Relaxed structures from a DFT study of the etch step (*Si)2(*SiH)Ge(OH) + H2O(g) + H2O(g) → (*Si)2Ge(OH)2 + *SiH2 + H2O(g) (H2O breaking the Ge-Si dimer bond, with a second H2O as the proton's relay) on Si0.5Ge0.5(100)-(2×1), with one H on each dimer atom

They can include metastable forms, forms that only their symmetry keeps from distorting, and reference structures, such as a clean host or a free molecule. Many lattices were held, and may come from another functional. Learned potentials proposed many of the starting structures, and made any amorphous part.

A slab (28 Ge, 28 H, 3 O and 28 Si atoms), relaxed in r2SCAN+rVV10 with the first 32 atoms held:
87
Lattice="11.0667 0 0 0 11.0667 0 0 0 27.5" pbc="T T F"
H 3.598 0.842 6.015
H 9.121 0.841 6.005
H 4.704 1.916 6.021
H 10.257 1.954 6.036
H 0.807 3.582 6.037
H 6.372 3.599 6.017
H 1.93 4.685 6.029
H 7.483 4.721 6.046
H 9.133 6.326 6.044
H 3.584 6.371 6
H 4.724 7.489 6.036
H 10.237 7.505 6.044
H 0.831 9.102 6.049
H 6.342 9.119 6.042
H 1.928 10.234 6.017
H 7.467 10.225 6.018
Ge 2.767 0 6.959
Ge 8.3 0 6.959
Si 0 2.767 6.959
Ge 5.533 2.767 6.959
Ge 2.767 5.533 6.959
Si 8.3 5.533 6.959
Si 0 8.3 6.959
Si 5.533 8.3 6.959
Si 1.383 1.383 8.343
Ge 6.917 1.383 8.343
Si 4.15 4.15 8.343
Ge 9.683 4.15 8.343
Si 1.383 6.917 8.343
Si 6.917 6.917 8.343
Ge 4.15 9.683 8.343
Ge 9.683 9.683 8.343
Si 2.719 2.808 9.673
Si 0.056 5.508 9.707
Ge 5.556 5.527 9.728
Ge 2.744 8.285 9.742
Si 8.251 8.302 9.692
Si 5.547 11.045 9.72
Ge 0.005 0.027 9.764
Ge 8.325 2.761 9.787
Ge 4.111 1.386 10.987
Ge 9.657 6.89 10.991
Si 1.368 4.125 11.142
Si 6.962 4.186 11.112
Si 1.38 9.676 11.098
Si 9.713 1.406 11.188
Ge 4.171 6.926 11.185
Ge 6.902 9.662 11.182
Ge 5.533 2.782 12.367
Si 8.326 5.564 12.445
Ge 11.02 8.276 12.418
Si 2.762 11.049 12.367
Ge 8.327 0.046 12.602
Si 0.015 2.742 12.557
Ge 2.757 5.515 12.582
Si 5.507 8.298 12.642
Si 1.454 1.3 13.809
Ge 6.817 1.452 13.94
Ge 4.221 4.092 13.938
Ge 9.658 4.189 13.912
Si 6.93 6.821 13.872
Ge 1.319 6.958 13.942
Si 9.799 9.705 13.874
Si 4.081 9.786 13.855
Si 4.988 0.47 15.121
Ge 3.254 2.189 15.122
Ge 8.236 8.408 15.116
Ge 2.265 8.876 15.135
Si 0.525 10.617 15.083
Ge 7.776 3.293 15.218
Si 6.053 5.046 15.162
Si 0.155 5.37 15.279
H 1.184 4.365 15.672
O 7.073 9.657 15.721
H 5.649 5.477 16.531
H 10.651 5.939 16.518
H 0.15 11.014 16.474
H 5.219 0.163 16.559
H 2.812 2.533 16.563
H 8.155 2.842 16.636
H 2.653 8.548 16.597
H 6.689 9.371 16.559
O 8.846 7.726 16.683
H 9.615 8.21 17.004
H 8.526 6.152 17.47
O 8.401 5.236 17.782
H 7.648 5.272 18.378

A slab (28 Ge, 28 H, 3 O and 28 Si atoms), relaxed in r2SCAN+rVV10 with the first 32 atoms held:
87
Lattice="11.0667 0 0 0 11.0667 0 0 0 27.5" pbc="T T F"
H 3.598 0.842 6.015
H 9.121 0.841 6.005
H 4.704 1.916 6.021
H 10.257 1.954 6.036
H 0.807 3.582 6.037
H 6.372 3.599 6.017
H 1.93 4.685 6.029
H 7.483 4.721 6.046
H 9.133 6.326 6.044
H 3.584 6.371 6
H 4.724 7.489 6.036
H 10.237 7.505 6.044
H 0.831 9.102 6.049
H 6.342 9.119 6.042
H 1.928 10.234 6.017
H 7.467 10.225 6.018
Ge 2.767 0 6.959
Ge 8.3 0 6.959
Si 0 2.767 6.959
Ge 5.533 2.767 6.959
Ge 2.767 5.533 6.959
Si 8.3 5.533 6.959
Si 0 8.3 6.959
Si 5.533 8.3 6.959
Si 1.383 1.383 8.343
Ge 6.917 1.383 8.343
Si 4.15 4.15 8.343
Ge 9.683 4.15 8.343
Si 1.383 6.917 8.343
Si 6.917 6.917 8.343
Ge 4.15 9.683 8.343
Ge 9.683 9.683 8.343
Si 2.723 2.807 9.674
Si 0.055 5.511 9.706
Ge 5.531 5.537 9.726
Ge 2.75 8.283 9.744
Si 8.254 8.302 9.689
Si 5.549 11.047 9.719
Ge 11.064 0.048 9.764
Ge 8.332 2.744 9.789
Ge 4.116 1.386 10.992
Ge 9.663 6.899 10.99
Si 1.368 4.123 11.139
Si 6.933 4.165 11.066
Si 1.395 9.706 11.064
Si 9.717 1.405 11.233
Ge 4.155 6.921 11.225
Ge 6.905 9.665 11.177
Ge 5.536 2.777 12.376
Si 8.28 5.537 12.366
Ge 11.053 8.324 12.37
Si 2.768 11.054 12.369
Ge 8.338 0.005 12.638
Si 0.039 2.76 12.588
Ge 2.729 5.489 12.621
Si 5.528 8.306 12.648
Si 1.459 1.285 13.834
Si 6.97 6.829 13.84
Ge 6.829 1.44 13.949
Ge 9.636 4.234 13.868
Ge 1.285 6.978 13.935
Si 9.79 9.638 13.912
Si 4.078 9.773 13.851
Ge 4.228 4.079 13.962
Si 4.997 0.447 15.125
Si 6.068 5.077 15.136
Ge 8.804 7.791 15.069
Ge 2.263 8.865 15.14
Si 0.516 10.592 15.09
Ge 3.262 2.174 15.159
Ge 7.781 3.323 15.185
Si 10.536 6.038 15.154
H 5.347 0.033 16.515
H 5.706 5.499 16.52
H 10.885 5.646 16.546
H 0.164 11.006 16.481
H 2.83 2.514 16.604
H 8.187 2.964 16.633
H 2.667 8.526 16.593
O 8.29 8.342 16.727
H 7.902 7.569 17.181
H 9.697 8.221 17.836
O 8.319 5.894 17.993
H 9.106 6.3 18.406
O 10.337 7.752 18.418
H 7.907 5.344 18.665
H 10.56 8.371 19.118

A slab (28 Ge, 28 H, 3 O and 28 Si atoms), relaxed in r2SCAN+rVV10 with the first 32 atoms held:
87
Lattice="11.0667 0 0 0 11.0667 0 0 0 27.5" pbc="T T F"
H 3.598 0.842 6.015
H 9.121 0.841 6.005
H 4.704 1.916 6.021
H 10.257 1.954 6.036
H 0.807 3.582 6.037
H 6.372 3.599 6.017
H 1.93 4.685 6.029
H 7.483 4.721 6.046
H 9.133 6.326 6.044
H 3.584 6.371 6
H 4.724 7.489 6.036
H 10.237 7.505 6.044
H 0.831 9.102 6.049
H 6.342 9.119 6.042
H 1.928 10.234 6.017
H 7.467 10.225 6.018
Ge 2.767 0 6.959
Ge 8.3 0 6.959
Si 0 2.767 6.959
Ge 5.533 2.767 6.959
Ge 2.767 5.533 6.959
Si 8.3 5.533 6.959
Si 0 8.3 6.959
Si 5.533 8.3 6.959
Si 1.383 1.383 8.343
Ge 6.917 1.383 8.343
Si 4.15 4.15 8.343
Ge 9.683 4.15 8.343
Si 1.383 6.917 8.343
Si 6.917 6.917 8.343
Ge 4.15 9.683 8.343
Ge 9.683 9.683 8.343
Si 2.722 2.812 9.672
Si 0.057 5.513 9.706
Ge 5.527 5.537 9.726
Ge 2.744 8.284 9.746
Si 8.26 8.302 9.688
Si 5.553 11.048 9.717
Ge 11.065 0.043 9.767
Ge 8.334 2.736 9.788
Ge 4.114 1.387 10.983
Ge 9.673 6.905 10.992
Si 1.369 4.129 11.14
Si 6.932 4.16 11.056
Si 1.388 9.699 11.079
Si 9.718 1.398 11.236
Ge 4.146 6.923 11.226
Ge 6.914 9.668 11.172
Si 8.288 5.529 12.343
Ge 5.532 2.778 12.369
Ge 11.05 8.318 12.409
Si 2.771 11.058 12.359
Si 0.042 2.76 12.579
Ge 2.715 5.501 12.638
Si 5.528 8.313 12.627
Ge 8.346 11.061 12.653
Si 1.456 1.282 13.821
Si 6.969 6.824 13.793
Si 4.085 9.777 13.831
Ge 6.824 1.44 13.941
Ge 9.649 4.244 13.851
Ge 4.218 4.076 13.957
Ge 1.288 6.987 13.994
Si 9.788 9.633 13.962
Si 4.995 0.447 15.116
Si 6.072 5.079 15.101
Ge 8.771 7.761 15.078
Si 0.535 10.603 15.111
Ge 3.255 2.168 15.152
Ge 7.788 3.328 15.154
Si 10.518 6.034 15.188
Ge 2.29 8.891 15.16
H 0.204 0.009 16.485
H 5.346 0.027 16.505
H 5.748 5.524 16.493
H 2.822 2.509 16.596
H 8.189 2.994 16.612
H 10.804 5.557 16.568
H 2.786 8.574 16.585
O 8.04 8.256 16.685
H 7.304 7.677 16.911
O 0.095 8.268 17.284
H 10.59 8.877 17.804
H 0.565 7.741 17.937
H 8.676 9.346 17.871
H 9.235 10.749 18.218
O 9.282 9.825 18.479

A slab (28 Ge, 28 H, 3 O and 28 Si atoms), relaxed in r2SCAN+rVV10 with the first 32 atoms held:
87
Lattice="11.0667 0 0 0 11.0667 0 0 0 27.5" pbc="T T F"
H 3.598 0.842 6.015
H 9.121 0.841 6.005
H 4.704 1.916 6.021
H 10.257 1.954 6.036
H 0.807 3.582 6.037
H 6.372 3.599 6.017
H 1.93 4.685 6.029
H 7.483 4.721 6.046
H 9.133 6.326 6.044
H 3.584 6.371 6
H 4.724 7.489 6.036
H 10.237 7.505 6.044
H 0.831 9.102 6.049
H 6.342 9.119 6.042
H 1.928 10.234 6.017
H 7.467 10.225 6.018
Ge 2.767 0 6.959
Ge 8.3 0 6.959
Si 0 2.767 6.959
Ge 5.533 2.767 6.959
Ge 2.767 5.533 6.959
Si 8.3 5.533 6.959
Si 0 8.3 6.959
Si 5.533 8.3 6.959
Si 1.383 1.383 8.343
Ge 6.917 1.383 8.343
Si 4.15 4.15 8.343
Ge 9.683 4.15 8.343
Si 1.383 6.917 8.343
Si 6.917 6.917 8.343
Ge 4.15 9.683 8.343
Ge 9.683 9.683 8.343
Si 2.723 2.811 9.672
Si 0.055 5.512 9.707
Ge 5.527 5.537 9.723
Ge 2.749 8.282 9.746
Si 8.258 8.301 9.69
Si 5.551 11.047 9.719
Ge 11.065 0.041 9.763
Ge 8.332 2.743 9.791
Ge 4.115 1.387 10.986
Ge 9.67 6.902 10.995
Si 1.371 4.128 11.14
Si 6.927 4.168 11.062
Si 1.392 9.699 11.071
Si 9.716 1.394 11.228
Ge 4.153 6.919 11.228
Ge 6.908 9.663 11.176
Ge 5.532 2.777 12.374
Si 8.273 5.544 12.358
Ge 0 8.306 12.395
Si 2.767 11.059 12.361
Si 0.042 2.752 12.57
Ge 2.728 5.493 12.637
Si 5.526 8.309 12.645
Ge 8.342 11.06 12.643
Si 1.456 1.285 13.826
Ge 9.634 4.22 13.83
Si 6.96 6.828 13.845
Si 4.076 9.779 13.838
Ge 6.827 1.436 13.941
Si 9.791 9.624 13.928
Ge 4.222 4.073 13.966
Ge 1.308 6.977 13.987
Si 4.995 0.447 15.118
Si 6.066 5.067 15.131
Si 10.534 5.999 15.134
Ge 8.822 7.747 15.067
Si 0.521 10.595 15.088
Ge 3.255 2.17 15.16
Ge 7.787 3.32 15.162
Ge 2.282 8.887 15.161
H 5.347 0.026 16.505
H 5.736 5.489 16.526
H 10.745 5.571 16.542
H 0.172 11.037 16.473
H 2.821 2.508 16.605
H 8.211 2.981 16.611
H 2.733 8.612 16.607
O 8.444 8.223 16.802
H 7.73 7.686 17.163
O 2.21 6.202 17.484
H 10.102 8.138 17.536
H 1.434 6.778 17.595
O 0.008 8.106 17.664
H 1.989 5.405 17.975
H 0.245 8.97 18.015

A slab (28 Ge, 28 H, 3 O and 28 Si atoms), relaxed in r2SCAN+rVV10 with the first 32 atoms held:
87
Lattice="11.0667 0 0 0 11.0667 0 0 0 27.5" pbc="T T F"
H 3.598 0.842 6.015
H 9.121 0.841 6.005
H 4.704 1.916 6.021
H 10.257 1.954 6.036
H 0.807 3.582 6.037
H 6.372 3.599 6.017
H 1.93 4.685 6.029
H 7.483 4.721 6.046
H 9.133 6.326 6.044
H 3.584 6.371 6
H 4.724 7.489 6.036
H 10.237 7.505 6.044
H 0.831 9.102 6.049
H 6.342 9.119 6.042
H 1.928 10.234 6.017
H 7.467 10.225 6.018
Ge 2.767 0 6.959
Ge 8.3 0 6.959
Si 0 2.767 6.959
Ge 5.533 2.767 6.959
Ge 2.767 5.533 6.959
Si 8.3 5.533 6.959
Si 0 8.3 6.959
Si 5.533 8.3 6.959
Si 1.383 1.383 8.343
Ge 6.917 1.383 8.343
Si 4.15 4.15 8.343
Ge 9.683 4.15 8.343
Si 1.383 6.917 8.343
Si 6.917 6.917 8.343
Ge 4.15 9.683 8.343
Ge 9.683 9.683 8.343
Si 2.723 2.811 9.673
Si 0.056 5.513 9.706
Ge 5.528 5.537 9.726
Ge 2.746 8.283 9.747
Si 8.259 8.302 9.689
Si 5.552 11.047 9.718
Ge 11.065 0.042 9.765
Ge 8.334 2.738 9.789
Ge 4.114 1.386 10.985
Ge 9.671 6.904 10.993
Si 1.369 4.127 11.14
Si 6.932 4.161 11.059
Si 1.388 9.699 11.076
Si 9.719 1.397 11.235
Ge 4.149 6.92 11.227
Ge 6.912 9.667 11.174
Si 8.284 5.534 12.348
Ge 5.533 2.776 12.37
Ge 11.049 8.318 12.403
Si 2.769 11.057 12.361
Si 0.042 2.758 12.58
Ge 2.719 5.496 12.636
Si 5.529 8.311 12.633
Ge 8.347 11.06 12.65
Si 1.461 1.285 13.827
Ge 9.644 4.24 13.849
Si 6.97 6.827 13.811
Si 4.08 9.774 13.834
Ge 6.829 1.438 13.941
Ge 4.224 4.075 13.96
Ge 1.293 6.988 13.982
Si 9.786 9.627 13.957
Si 4.997 0.446 15.114
Si 6.069 5.081 15.113
Ge 8.789 7.751 15.096
Si 0.533 10.596 15.097
Ge 3.261 2.171 15.159
Ge 7.785 3.329 15.159
Si 10.53 6.028 15.173
Ge 2.289 8.881 15.164
H 5.35 0.021 16.501
H 5.736 5.512 16.504
H 0.194 11.047 16.48
H 2.83 2.508 16.604
H 8.193 2.997 16.615
H 10.822 5.569 16.558
H 2.76 8.571 16.596
H 7.18 8.281 16.716
O 8.131 8.129 16.769
O 0.087 8.193 17.352
H 11 9.081 17.69
H 10.631 7.617 17.951
H 8.694 7.179 18.139
H 9.183 5.853 18.779
O 9.289 6.808 18.825

A slab (28 Ge, 26 H, 2 O and 28 Si atoms), relaxed in r2SCAN+rVV10 with the first 32 atoms held:
84
Lattice="11.0667 0 0 0 11.0667 0 0 0 27.5" pbc="T T F"
H 3.598 0.842 6.015
H 9.121 0.841 6.005
H 4.704 1.916 6.021
H 10.257 1.954 6.036
H 0.807 3.582 6.037
H 6.372 3.599 6.017
H 1.93 4.685 6.029
H 7.483 4.721 6.046
H 9.133 6.326 6.044
H 3.584 6.371 6
H 4.724 7.489 6.036
H 10.237 7.505 6.044
H 0.831 9.102 6.049
H 6.342 9.119 6.042
H 1.928 10.234 6.017
H 7.467 10.225 6.018
Ge 2.767 0 6.959
Ge 8.3 0 6.959
Si 0 2.767 6.959
Ge 5.533 2.767 6.959
Ge 2.767 5.533 6.959
Si 8.3 5.533 6.959
Si 0 8.3 6.959
Si 5.533 8.3 6.959
Si 1.383 1.383 8.343
Ge 6.917 1.383 8.343
Si 4.15 4.15 8.343
Ge 9.683 4.15 8.343
Si 1.383 6.917 8.343
Si 6.917 6.917 8.343
Ge 4.15 9.683 8.343
Ge 9.683 9.683 8.343
Si 2.718 2.813 9.675
Si 0.056 5.51 9.71
Ge 5.556 5.524 9.728
Ge 2.734 8.285 9.742
Si 8.254 8.303 9.692
Si 5.546 11.05 9.715
Ge 0.007 0.021 9.765
Ge 8.327 2.759 9.788
Ge 4.109 1.386 10.986
Ge 9.663 6.899 10.995
Si 1.366 4.127 11.148
Si 6.969 4.187 11.114
Si 1.367 9.665 11.113
Si 9.721 1.404 11.185
Ge 4.153 6.914 11.174
Ge 6.899 9.67 11.172
Ge 5.532 2.785 12.368
Si 8.324 5.581 12.441
Si 2.755 11.051 12.361
Ge 11.005 8.274 12.459
Ge 8.341 0.038 12.596
Si 0.014 2.741 12.56
Ge 2.743 5.521 12.599
Si 5.487 8.301 12.601
Si 1.449 1.287 13.816
Si 6.9 6.852 13.831
Si 4.064 9.767 13.832
Ge 6.833 1.45 13.931
Ge 4.22 4.087 13.946
Ge 9.666 4.207 13.906
Si 9.76 9.7 13.917
Ge 1.306 6.953 13.994
Si 4.988 0.454 15.083
Ge 3.255 2.178 15.137
Si 6.051 5.078 15.135
Si 0.509 10.614 15.096
Ge 7.771 3.327 15.188
H 1.329 4.191 15.237
Ge 8.309 8.261 15.169
Ge 2.258 8.884 15.154
Si 0.261 5.238 15.278
O 9.349 7.153 16.126
H 6.829 9.749 16.263
H 5.341 0.034 16.477
H 5.705 5.497 16.524
O 7.447 9.056 16.525
H 0.167 11.037 16.485
H 2.849 2.488 16.594
H 8.149 2.97 16.643
H 2.68 8.579 16.609
H 11.047 5.439 16.716
H 9.194 7.29 17.068

A slab (28 Ge, 26 H, 2 O and 28 Si atoms), relaxed in r2SCAN+rVV10 with the first 32 atoms held:
84
Lattice="11.0667 0 0 0 11.0667 0 0 0 27.5" pbc="T T F"
H 3.598 0.842 6.015
H 9.121 0.841 6.005
H 4.704 1.916 6.021
H 10.257 1.954 6.036
H 0.807 3.582 6.037
H 6.372 3.599 6.017
H 1.93 4.685 6.029
H 7.483 4.721 6.046
H 9.133 6.326 6.044
H 3.584 6.371 6
H 4.724 7.489 6.036
H 10.237 7.505 6.044
H 0.831 9.102 6.049
H 6.342 9.119 6.042
H 1.928 10.234 6.017
H 7.467 10.225 6.018
Ge 2.767 0 6.959
Ge 8.3 0 6.959
Si 0 2.767 6.959
Ge 5.533 2.767 6.959
Ge 2.767 5.533 6.959
Si 8.3 5.533 6.959
Si 0 8.3 6.959
Si 5.533 8.3 6.959
Si 1.383 1.383 8.343
Ge 6.917 1.383 8.343
Si 4.15 4.15 8.343
Ge 9.683 4.15 8.343
Si 1.383 6.917 8.343
Si 6.917 6.917 8.343
Ge 4.15 9.683 8.343
Ge 9.683 9.683 8.343
Si 2.718 2.812 9.676
Si 0.056 5.51 9.709
Ge 5.557 5.524 9.728
Ge 2.735 8.286 9.741
Si 8.253 8.304 9.692
Si 5.546 11.051 9.716
Ge 0.007 0.022 9.765
Ge 8.328 2.758 9.787
Ge 4.11 1.385 10.988
Ge 9.661 6.898 10.992
Si 1.365 4.126 11.147
Si 6.968 4.184 11.113
Si 1.371 9.667 11.111
Si 9.72 1.403 11.187
Ge 4.154 6.917 11.173
Ge 6.899 9.671 11.174
Ge 5.532 2.784 12.371
Si 8.324 5.578 12.437
Ge 11.009 8.273 12.45
Si 2.757 11.05 12.364
Ge 8.339 0.039 12.602
Si 0.013 2.742 12.559
Ge 2.747 5.52 12.595
Si 5.485 8.305 12.603
Si 1.451 1.292 13.814
Si 6.896 6.847 13.821
Si 4.069 9.772 13.841
Ge 6.827 1.45 13.941
Ge 4.22 4.089 13.947
Ge 9.663 4.207 13.905
Si 9.768 9.694 13.912
Ge 1.309 6.955 13.984
Si 4.982 0.455 15.104
Ge 3.255 2.182 15.135
Si 6.049 5.082 15.138
Ge 8.291 8.262 15.144
Si 0.516 10.615 15.091
Ge 7.769 3.332 15.191
Ge 2.262 8.882 15.152
H 1.323 4.206 15.269
Si 0.253 5.251 15.273
O 9.188 7.068 16.145
H 7.321 10.106 16.223
O 7.362 9.158 16.394
H 5.314 0.062 16.504
H 5.702 5.506 16.523
H 0.167 11.036 16.48
H 2.84 2.5 16.588
H 8.152 2.977 16.646
H 2.671 8.571 16.61
H 11.024 5.492 16.702
H 9.485 7.461 16.975

A slab (28 Ge, 28 H, 3 O and 28 Si atoms), relaxed in r2SCAN+rVV10 with the first 32 atoms held:
87
Lattice="11.0667 0 0 0 11.0667 0 0 0 27.5" pbc="T T F"
H 3.598 0.842 6.015
H 9.121 0.841 6.005
H 4.704 1.916 6.021
H 10.257 1.954 6.036
H 0.807 3.582 6.037
H 6.372 3.599 6.017
H 1.93 4.685 6.029
H 7.483 4.721 6.046
H 9.133 6.326 6.044
H 3.584 6.371 6
H 4.724 7.489 6.036
H 10.237 7.505 6.044
H 0.831 9.102 6.049
H 6.342 9.119 6.042
H 1.928 10.234 6.017
H 7.467 10.225 6.018
Ge 2.767 0 6.959
Ge 8.3 0 6.959
Si 0 2.767 6.959
Ge 5.533 2.767 6.959
Ge 2.767 5.533 6.959
Si 8.3 5.533 6.959
Si 0 8.3 6.959
Si 5.533 8.3 6.959
Si 1.383 1.383 8.343
Ge 6.917 1.383 8.343
Si 4.15 4.15 8.343
Ge 9.683 4.15 8.343
Si 1.383 6.917 8.343
Si 6.917 6.917 8.343
Ge 4.15 9.683 8.343
Ge 9.683 9.683 8.343
Si 2.721 2.812 9.672
Si 0.056 5.512 9.707
Ge 5.53 5.535 9.725
Ge 2.747 8.282 9.747
Si 8.26 8.301 9.688
Si 5.552 11.047 9.718
Ge -0.001 0.041 9.766
Ge 8.335 2.738 9.79
Ge 4.112 1.385 10.984
Ge 9.671 6.903 10.993
Si 1.368 4.127 11.141
Si 6.933 4.162 11.06
Si 1.388 9.697 11.078
Si 9.72 1.396 11.236
Ge 4.152 6.919 11.226
Ge 6.912 9.666 11.173
Ge 5.533 2.776 12.369
Si 8.284 5.536 12.352
Ge 11.048 8.316 12.406
Si 2.767 11.057 12.361
Si 0.042 2.758 12.582
Ge 2.719 5.496 12.633
Si 5.53 8.31 12.634
Ge 8.348 11.057 12.651
Si 1.46 1.284 13.828
Si 6.972 6.83 13.817
Si 4.08 9.775 13.833
Ge 6.828 1.438 13.939
Ge 9.644 4.24 13.852
Ge 4.223 4.077 13.956
Ge 1.294 6.986 13.983
Si 9.785 9.625 13.961
Si 4.996 0.448 15.113
Si 6.067 5.082 15.113
Ge 8.792 7.75 15.106
Si 0.534 10.595 15.099
Ge 3.261 2.174 15.156
Ge 7.782 3.329 15.159
Si 10.533 6.025 15.179
Ge 2.291 8.879 15.163
H 5.35 0.027 16.502
H 5.73 5.509 16.504
H 0.201 11.044 16.485
H 2.829 2.519 16.599
H 8.188 2.993 16.615
H 10.821 5.569 16.566
H 2.766 8.571 16.594
H 7.189 8.264 16.739
O 8.142 8.122 16.784
O 0.126 8.173 17.368
H 0.032 9.065 17.717
H 10.651 7.622 17.975
H 8.715 7.206 18.178
H 9.21 5.898 18.85
O 9.312 6.854 18.873

A slab (28 Ge, 28 H, 3 O and 28 Si atoms), relaxed in r2SCAN+rVV10 with the first 32 atoms held:
87
Lattice="11.0667 0 0 0 11.0667 0 0 0 27.5" pbc="T T F"
H 3.598 0.842 6.015
H 9.121 0.841 6.005
H 4.704 1.916 6.021
H 10.257 1.954 6.036
H 0.807 3.582 6.037
H 6.372 3.599 6.017
H 1.93 4.685 6.029
H 7.483 4.721 6.046
H 9.133 6.326 6.044
H 3.584 6.371 6
H 4.724 7.489 6.036
H 10.237 7.505 6.044
H 0.831 9.102 6.049
H 6.342 9.119 6.042
H 1.928 10.234 6.017
H 7.467 10.225 6.018
Ge 2.767 0 6.959
Ge 8.3 0 6.959
Si 0 2.767 6.959
Ge 5.533 2.767 6.959
Ge 2.767 5.533 6.959
Si 8.3 5.533 6.959
Si 0 8.3 6.959
Si 5.533 8.3 6.959
Si 1.383 1.383 8.343
Ge 6.917 1.383 8.343
Si 4.15 4.15 8.343
Ge 9.683 4.15 8.343
Si 1.383 6.917 8.343
Si 6.917 6.917 8.343
Ge 4.15 9.683 8.343
Ge 9.683 9.683 8.343
Si 2.719 2.814 9.673
Si 0.058 5.509 9.709
Ge 5.556 5.526 9.727
Ge 2.744 8.284 9.746
Si 8.253 8.304 9.687
Si 5.545 11.05 9.719
Ge 0.006 0.019 9.764
Ge 8.327 2.754 9.788
Ge 4.11 1.389 10.988
Ge 9.662 6.904 10.986
Si 1.371 4.125 11.145
Si 6.963 4.184 11.108
Si 1.374 9.668 11.106
Si 9.72 1.398 11.188
Ge 4.16 6.911 11.191
Ge 6.904 9.667 11.174
Ge 5.533 2.786 12.373
Si 8.351 5.549 12.421
Ge 11.034 8.257 12.443
Si 2.754 11.056 12.362
Si 0.008 2.744 12.546
Ge 8.328 0.038 12.609
Ge 2.724 5.536 12.607
Si 5.499 8.313 12.624
Si 1.436 1.298 13.803
Si 6.916 6.793 13.822
Si 4.06 9.785 13.849
Ge 6.809 1.44 13.95
Ge 4.199 4.093 13.934
Ge 9.75 4.257 13.896
Si 9.818 9.71 13.891
Ge 1.245 6.893 14.015
Si 4.946 0.495 15.114
Ge 3.216 2.207 15.127
Ge 7.825 3.321 15.124
Si 6.057 5.035 15.13
Ge 8.218 8.387 15.058
Ge 2.253 8.841 15.126
Si 0.544 10.613 15.104
H 1.149 4.372 15.498
Si 0.057 5.423 15.503
O 7.099 9.57 15.841
H 6.201 9.224 15.919
H 5.213 0.139 16.537
H 5.742 5.482 16.524
H 0.167 11.033 16.486
H 2.796 2.535 16.576
H 8.167 3.001 16.611
H 2.676 8.569 16.592
O 8.837 7.895 16.834
H 9.829 5.487 17.222
H 8.816 6.881 17.272
H 8.359 8.514 17.407
H 8.352 5.025 17.56
O 9.011 5.687 17.818

A slab (28 Ge, 28 H, 3 O and 28 Si atoms), relaxed in r2SCAN+rVV10 with the first 32 atoms held:
87
Lattice="11.0667 0 0 0 11.0667 0 0 0 27.5" pbc="T T F"
H 3.598 0.842 6.015
H 9.121 0.841 6.005
H 4.704 1.916 6.021
H 10.257 1.954 6.036
H 0.807 3.582 6.037
H 6.372 3.599 6.017
H 1.93 4.685 6.029
H 7.483 4.721 6.046
H 9.133 6.326 6.044
H 3.584 6.371 6
H 4.724 7.489 6.036
H 10.237 7.505 6.044
H 0.831 9.102 6.049
H 6.342 9.119 6.042
H 1.928 10.234 6.017
H 7.467 10.225 6.018
Ge 2.767 0 6.959
Ge 8.3 0 6.959
Si 0 2.767 6.959
Ge 5.533 2.767 6.959
Ge 2.767 5.533 6.959
Si 8.3 5.533 6.959
Si 0 8.3 6.959
Si 5.533 8.3 6.959
Si 1.383 1.383 8.343
Ge 6.917 1.383 8.343
Si 4.15 4.15 8.343
Ge 9.683 4.15 8.343
Si 1.383 6.917 8.343
Si 6.917 6.917 8.343
Ge 4.15 9.683 8.343
Ge 9.683 9.683 8.343
Si 2.72 2.809 9.673
Si 0.056 5.508 9.708
Ge 5.557 5.526 9.727
Ge 2.744 8.284 9.742
Si 8.252 8.302 9.692
Si 5.548 11.045 9.72
Ge 0.005 0.026 9.764
Ge 8.326 2.76 9.788
Ge 4.111 1.385 10.987
Ge 9.656 6.89 10.991
Si 1.368 4.124 11.141
Si 6.962 4.186 11.112
Si 1.381 9.675 11.098
Si 9.713 1.403 11.188
Ge 4.169 6.922 11.184
Ge 6.901 9.661 11.181
Ge 5.534 2.782 12.367
Si 8.324 5.566 12.445
Ge 11.022 8.274 12.418
Si 2.762 11.049 12.367
Ge 8.327 0.044 12.603
Si 0.015 2.74 12.554
Ge 2.757 5.512 12.585
Si 5.504 8.297 12.638
Si 1.454 1.301 13.808
Ge 6.815 1.448 13.939
Ge 4.224 4.09 13.941
Ge 9.658 4.186 13.903
Si 6.925 6.823 13.872
Ge 1.316 6.955 13.947
Si 9.8 9.703 13.875
Si 4.078 9.783 13.854
Si 4.987 0.467 15.12
Ge 3.255 2.186 15.122
Ge 8.239 8.403 15.117
Ge 2.26 8.876 15.136
Si 0.524 10.62 15.082
Ge 7.78 3.291 15.21
Si 6.058 5.044 15.165
Si 0.151 5.362 15.277
H 1.18 4.354 15.662
O 7.102 9.67 15.732
H 5.66 5.471 16.538
H 10.639 5.917 16.519
H 6.646 9.358 16.523
H 0.151 11.02 16.472
H 5.218 0.157 16.558
H 2.814 2.528 16.563
H 8.165 2.843 16.627
H 2.649 8.551 16.598
O 8.853 7.696 16.669
H 9.595 8.202 17.021
H 8.531 6.143 17.48
O 8.402 5.232 17.805
H 7.619 5.268 18.36
